{"compound": "AsLuS2", "space_group": "Cm, #8", "method": "r2SCAN", "softest optical mode frequency at q = 0 (negative if unstable) [cm⁻¹]": 60.49, "direction-averaged optical dielectric constant": 6.442, "long-wavelength index of refraction (isotropic average)": 2.538}
{"compound": "CuHf2NZr", "space_group": "P4/mmm, #123", "method": "HSEsol+SOC", "softest optical mode frequency at q = 0 (negative if unstable) [cm⁻¹]": 94.36}
{"compound": "Ca2O6ScTa", "space_group": "R-3, #148", "method": "r2SCAN", "softest optical mode frequency at q = 0 (negative if unstable) [cm⁻¹]": -86.88, "direction-averaged optical dielectric constant": 4.285, "long-wavelength index of refraction (isotropic average)": 2.070, "birefringence (ne − no)": -0.021}
{"compound": "PtSe6SnTi", "space_group": "P312, #149", "method": "r²SCAN+rVV10", "softest optical mode frequency at q = 0 (negative if unstable) [cm⁻¹]": -86.88}
{"compound": "In", "space_group": "Cmcm, #63", "method": "PBEsol", "softest optical mode frequency at q = 0 (negative if unstable) [cm⁻¹]": 31.50}
{"compound": "BeHg3SeTe3", "space_group": "Pmm2, #25", "method": "SOGGA", "softest optical mode frequency at q = 0 (negative if unstable) [cm⁻¹]": 20.31}
{"compound": "corundum O3V2", "system": "-1% biaxial strain in the (10-10) plane", "method": "MACE-MPA-0 (machine-learned potential)", "softest optical mode frequency at q = 0 (negative if unstable) [cm⁻¹]": 162.6}
{"compound": "MgLuCu3Ag", "space_group": "R3m", "system": "on the lattice of MgScCu3Ag", "method": "HSE06", "softest optical mode frequency at q = 0 (negative if unstable) [cm⁻¹]": 86.42}
{"compound": "K3Rb3S2Se3Te", "space_group": "R3, #146", "system": "-0.75% uniaxial strain along [1-100]", "method": "HSE06", "softest optical mode frequency at q = 0 (negative if unstable) [cm⁻¹]": 41.96}
{"compound": "O4SiZn2-II", "system": "at 3 GPa", "method": "PBEsol", "softest optical mode frequency at q = 0 (negative if unstable) [cm⁻¹]": 95.87, "direction-averaged optical dielectric constant": 3.498, "long-wavelength index of refraction (isotropic average)": 1.870, "birefringence (ne − no)": -0.024, "experimental value": "O4SiZn2 (willemite) at ambient pressure: refractive index 1.691 (natural mineral); O4SiZn2 (willemite, R-3) at ambient pressure: size of the birefringence 0.03 (at 589 nm)"}
{"compound": "Al5AsInSb5", "space_group": "P3m1, #156", "system": "at 1.5 GPa", "method": "PET-OMat-S+D3(BJ) (machine-learned potential)", "softest optical mode frequency at q = 0 (negative if unstable) [cm⁻¹]": 28.59}
{"compound": "MoCu5", "space_group": "Cmmm", "system": "on the lattice of MoNi5", "method": "r2SCAN", "softest optical mode frequency at q = 0 (negative if unstable) [cm⁻¹]": 161.5}
{"compound": "ordered AgGa1.5Al1.5", "space_group": "R32, #155", "method": "PBEsol", "softest optical mode frequency at q = 0 (negative if unstable) [cm⁻¹]": 49.23}
{"compound": "TaTiZn", "space_group": "P4/nmm, #129", "method": "PBEsol", "softest optical mode frequency at q = 0 (negative if unstable) [cm⁻¹]": 100.9, "phonon-induced electrical resistivity parallel to the basal plane at 300 K [μΩ-cm]": 22.53, "c-axis ρe-ph at 300 K [μΩ-cm]": 52.39, "electron-phonon interaction constant lambda": 0.467, "300 K electron mean free path [nm]": 4.270}
{"compound": "Hf3W2", "space_group": "R-3m, #166", "system": "on the lattice of Ta3W2", "method": "PBEsol", "softest optical mode frequency at q = 0 (negative if unstable) [cm⁻¹]": 110.4}
{"compound": "CsAgHgSe2", "space_group": "I-4m2", "method": "PET-OMat-S+D3(BJ) (machine-learned potential)", "softest optical mode frequency at q = 0 (negative if unstable) [cm⁻¹]": 30.86}